Simulation summary

Compound & Case & Method & Remark & Total electron-impact ionization cross section at 8 eV [Å²] & Total electron-impact ionization cross section at 10 eV [Å²] & Total electron-impact ionization cross section at 12 eV [Å²] & Total electron-impact ionization cross section at 15 eV [Å²] & Total electron-impact ionization cross section at 20 eV [Å²] & Total electron-impact ionization cross section at 30 eV [Å²] \\
\hline
gaseous BH2(NH3) & name: amminedihydridoboron & binary-encounter-Bethe (BEB) theory on G0W0 levels//ωB97X-D3(BJ) & not checked against measurements & 0.557 & 1.07 & 1.53 & 2.45 & 3.77 & 5.67 \\
gaseous Co(CO)4 & name: tetracarbonylcobalt & binary-encounter-Bethe (BEB) theory on G0W0 levels//ωB97X-D3(BJ) & not checked against measurements & 0.00502 & 0.319 & 0.817 & 1.49 & 3.89 & 8.60 \\
gaseous Ni(CO)3(NH3) & name: amminetricarbonylnickel & binary-encounter-Bethe (BEB) theory on G0W0 levels//ωB97X-D3(BJ) & not checked against measurements & 0.0974 & 0.670 & 1.26 & 2.16 & 4.95 & 9.84 \\
gaseous RhCp(SMe2) & name: (cyclopentadienyl)(dimethyl sulfide)rhodium & binary-encounter-Bethe (BEB) theory on G0W0 levels//ωB97X-D3(BJ) & not checked against measurements; a ground state's spin is unsure & 0.831 & 2.66 & 4.80 & 8.58 & 15.2 & 24.3 \\
gaseous Ni(PH3) & name: (phosphine)nickel & binary-encounter-Bethe (BEB) theory on Hartree-Fock orbitals with an ωB97M-V threshold & not checked against measurements; its ionization threshold is unsure & 0.431 & 0.992 & 1.59 & 2.60 & 4.50 & 7.03 \\
gaseous RuMe & name: methylruthenium & binary-encounter-Bethe (BEB) theory on G0W0 levels//ωB97X-D3(BJ) & not checked against measurements & 0.217 & 1.09 & 2.27 & 4.07 & 6.58 & 9.53 \\
gaseous IrCp(vtms) & name: (cyclopentadienyl)(vinyltrimethylsilane)iridium & binary-encounter-Bethe (BEB) theory on G0W0 levels//ωB97X-D3(BJ) & not checked against measurements & 0.538 & 2.17 & 4.71 & 9.49 & 18.4 & 30.5 \\
gaseous Cu(CO) & name: carbonylcopper & binary-encounter-Bethe (BEB) theory on G0W0 levels//ωB97X-D3(BJ) & not checked against measurements & 0.304 & 0.723 & 1.29 & 2.05 & 3.30 & 5.21 \\
gaseous Mo(MeCp)(CO) & name: carbonyl(methylcyclopentadienyl)molybdenum & binary-encounter-Bethe (BEB) theory on G0W0 levels//ωB97X-D3(BJ) & not checked against measurements; a ground state's spin is unsure & 0.845 & 2.31 & 3.98 & 6.92 & 12.3 & 19.6 \\
gaseous GaH(AsH3) & name: (arsine)hydridogallium & binary-encounter-Bethe (BEB) theory on G0W0 levels//ωB97X-D3(BJ) & not checked against measurements & 0.0584 & 0.719 & 1.63 & 3.15 & 5.62 & 8.43 \\
gaseous Ga(MeCp)Me & name: methyl(methylcyclopentadienyl)gallium & binary-encounter-Bethe (BEB) theory on G0W0 levels//ωB97X-D3(BJ) & not checked against measurements & 0.200 & 1.13 & 2.28 & 4.67 & 9.50 & 16.2 \\
gaseous Ga(acac)2 & name: bis(acetylacetonato)gallium & binary-encounter-Bethe (BEB) theory on G0W0 levels//ωB97X-D3(BJ) & not checked against measurements & 0.677 & 1.33 & 2.45 & 5.41 & 12.4 & 23.0 \\